Computed values

Compound & Space group & System & Method & D(E) averaged from about 0.4 eV below to about 0.4 eV above E$_F$ [states/eV per atom] \\
\hline
PtRh$_5$B$_6$ & R32, No. 155 & $\mathrm{B_{i}}^{0}$ center, 24-atom supercell & r2SCAN & 0.270 \\